First-principles data

Ti6P2O (space group C2/m) was studied in PBEsol+DMFT, where its largest paramagnetic-state d-shell local moment at long times equals 0.165 μB, its highest instantaneous on-site magnetic moment of the d electrons equals 1.656 μB and its mass enhancement factor equals 1.232.
Within PBEsol+DMFT, a nickel atom occupying an iron lattice site (Ni_Fe) in Nb2Fe3Co (space group R-3m) (site fraction 1/12) is found to have a largest paramagnetic-state d-shell local moment at long times of 0.674 μB and a highest instantaneous on-site magnetic moment of the d electrons of 1.914 μB.
Ti2Ag (space group I4/mmm) was studied in PBEsol+DMFT, where its largest paramagnetic-state d-shell local moment at long times equals 0.122 μB and its highest instantaneous on-site magnetic moment of the d electrons equals 1.678 μB.
An iron atom occupying a manganese lattice site (Fe_Mn) (site 1 of 2) in Mn3Rh2Se8 (space group C2/m) (site fraction 1/6) was studied in PBEsol+DMFT (remark: not the ground state), where its largest paramagnetic-state d-shell local moment at long times equals 4.409 μB and its highest instantaneous on-site magnetic moment of the d electrons equals 4.463 μB.
Within PBEsol+DMFT, a (010) film of Ag3MnF7 (about 11 Å thick (on the ordered crystal's own axes), with Na for the outermost Ag) is found to have a largest paramagnetic-state d-shell local moment at long times of 2.954 μB and a highest instantaneous on-site magnetic moment of the d electrons of 3.077 μB.
Within PBEsol+DMFT, Ti3FeN (space group Cmcm) is found to have a largest paramagnetic-state d-shell local moment at long times of 0.179 μB and a highest instantaneous on-site magnetic moment of the d electrons of 1.765 μB.
Within PBEsol+DMFT, a neutral Bi vacancy (site 1 of 2) in LiRuBi2O6 (space group R3) (30-atom cell) (remark: not the ground state) is found to have a largest paramagnetic-state d-shell local moment at long times of 1.443 μB and a highest instantaneous on-site magnetic moment of the d electrons of 2.099 μB.
A ruthenium atom occupying a gallium lattice site (Ru_Ga) in InGaS3 (space group P6_1) (site fraction 1/6) was studied in PBEsol+DMFT, where its largest paramagnetic-state d-shell local moment at long times equals 0.384 μB and its highest instantaneous on-site magnetic moment of the d electrons equals 1.402 μB.
Within PBEsol+DMFT, the (100) surface plane of PrMn2Ge2 (space group I4/mmm) (t_film = 3.9 Å) is found to have a largest paramagnetic-state d-shell local moment at long times of 3.142 μB and a highest instantaneous on-site magnetic moment of the d electrons of 3.377 μB.
Within PBEsol+DMFT, Fe2Ru4MgGa (space group P4/mmm) is found to have a largest paramagnetic-state d-shell local moment at long times of 2.448 μB and a highest instantaneous on-site magnetic moment of the d electrons of 2.723 μB.
TiB (titanium monoboride) (space group Pnma) was studied in PBEsol+DMFT, where its largest paramagnetic-state d-shell local moment at long times equals 0.089 μB and its highest instantaneous on-site magnetic moment of the d electrons equals 1.582 μB.
Within PBEsol+DMFT, Ti3InN (space group Pm-3m) is found to have a largest paramagnetic-state d-shell local moment at long times of 0.255 μB and a highest instantaneous on-site magnetic moment of the d electrons of 1.616 μB.